Co (335) [Fm-3m], miscut from (111), without reconstruction / RPBE on rescaled PBEsol geometries (remark: not checked against measurements) / surface energy: 2.10 J/m2 [experiment: Co (Fm-3m): mean surface energy 1.95 J/m² (solid-vapour, near melting point)]
freestanding (100)-oriented HfO2 thin film 4 cation layers thick, cut from the ferroelectric orthorhombic Pca2_1 phase, polar axis: c, adsorbed H2O: 2 per face, cell area: 25 Å² / LDA on r²SCAN+rVV10 geometries (remark: the same calculation in r2SCAN+rVV10 missed its lab check) / surface energy (mean of both faces, relative to the crystal and free H2O at 0 K): -0.48 J/m2
slab model of the tetragonal ZrO2 (110) surface (P42/nmc, free-standing, 6 cation layers), Miller indices referred to a 3.6 × 3.6 × 5.2 Å cell, 1 HCl adsorbed per 26 Å² surface cell on each side / r²SCAN+rVV10 (remark: not checked against measurements; it may have no barrier to the lower form; only metastable) / surface energy (mean of both faces, relative to the crystal and free HCl at 0 K): 0.98 J/m2 / energy relative to the bulk monoclinic (P21/c) phase and free HCl at 0 K: 330.5 meV per cation / energy above the lowest structure found for this film: 148 meV per cation
free-standing 6-cation-layer (100) slab of body-centred tetragonal P42/mnm ZnO, hkl for a 5.5 × 5.5 × 3.3 Å cell, 2×1 in-plane cell, +2 HF per face per 36 Å² / r²SCAN+rVV10 (remark: not checked against measurements) / surface energy (mean of both faces, relative to the crystal and free HF at 0 K): -0.22 J/m2 / energy relative to the bulk wurtzite (P63mc) phase and free HF at 0 K: 36.3 meV per cation / energy of the crystal that it was cut from relative to the bulk wurtzite (P63mc) phase: 76.7 meV per cation / energy change from the bare film (per HF taken up, negative if favorable): -1.271 eV
W (523) [Im-3m], miscut from (211), without reconstruction / RPBE on rescaled PBEsol geometries (remark: not checked against measurements) / surface energy: 3.35 J/m2 [experiment: W (Im-3m): mean surface energy 2.9 J/m² (crystal-vapor)]
freestanding (111)-oriented cubic fluorite CeO2 (Fm-3m) film 5 cation layers thick, equilibrium in-plane lattice, per-area values based on the as-cut area, adsorbate-free / r²SCAN on r²SCAN+rVV10 geometries (remark: not checked against measurements) / surface energy (mean of both faces): 0.80 J/m2 / energy relative to the bulk cubic (fluorite, Fm-3m) phase: 254.7 meV per cation / magnitude of the difference between its faces' vacuum levels: 0.01 eV
freestanding (001)-oriented antipolar Pbca Hf0.5Zr0.5O2 thin film with a thickness of 6 cation layers, indices based on a 10.0 × 5.2 × 5.1 Å unit cell, layered Hf/Zr ordering, 2 adsorbed HF per face, 53 Å² surface cell / LDA on r²SCAN+rVV10 geometries (remark: not checked against measurements) / surface energy (mean of both faces, relative to the crystal and free HF at 0 K): 0.21 J/m2 / energy relative to the bulk monoclinic (P21/c) phase and free HF at 0 K: 85.8 meV per cation / energy of the crystal that it was cut from relative to the bulk monoclinic (P21/c) phase: 27.2 meV per cation
4-cation-layer (0001) free-standing slab of La2O3 in the hexagonal P-3m1 phase, -2% biaxially strained bare slab, indexed to a 3.9 × 3.9 × 6.1 Å cell / r²SCAN on r²SCAN+rVV10 geometries (remark: not checked against measurements) / surface energy (mean of both faces, relative to the equally strained crystal): 0.70 J/m2 / energy relative to the bulk hexagonal (P-3m1) phase without strain: 310.5 meV per cation / energy of the equally strained crystal that it was cut from relative to the bulk hexagonal (P-3m1) phase without strain: 28.6 meV per cation / magnitude of the difference between its faces' vacuum levels: 0.00 eV
free-standing TiO2(101) thin film (rutile, P42/mnm, 6 cation layers), 2×1 cell, 1 × (O → 2 Cl) on each face, 50 Å² cell / r²SCAN on r²SCAN+rVV10 geometries (remark: not checked against measurements) / surface energy (mean of both faces, relative to the crystal and free HCl and H2O at 0 K): 0.78 J/m2 / energy change from the bare film (per O replaced by 2 Cl, taking up HCl and giving off H2O, negative if favorable): -1.440 eV / magnitude of the difference between its faces' vacuum levels: 0.01 eV
a free-standing (101) film of 10 cation layers cut from rutile (P42/mnm) GeO2, bare / r²SCAN+rVV10 (remark: not checked against measurements) / surface energy (mean of both faces): 2.06 J/m2 / energy relative to the bulk rutile (P42/mnm) phase: 298.4 meV per cation / magnitude of the difference between its faces' vacuum levels: 0.01 eV
MoSi2, (3 3 -2)-oriented surface, C11b structure, unreconstructed, vicinal to (110), second lowest-energy step termination in PBEsol at midway chemical potentials, least-coordinated atom Si with 5 neighbours, stoichiometric / GGA-PBEsol (remark: not checked against measurements) / surface energy: 2.62 J/m2
TiN (332) [Fm-3m], Ti-terminated (111) terraces with unreconstructed steps, PBEsol-preferred edge termination at μ halfway between the pure-element limits, least-coordinated atom Ti with 3 neighbours, N-rich by 0.67 atoms per period relative to bulk plus terraces / LDA on rescaled PBEsol geometries (remark: not checked against measurements) / surface energy (chemical potentials midway between the pure elements' limits): 3.96 J/m2